Formula, Functional, Conduction-band effective mass [m₀]
double perovskite MgLa2GeO6, DFT (r2SCAN), 2.00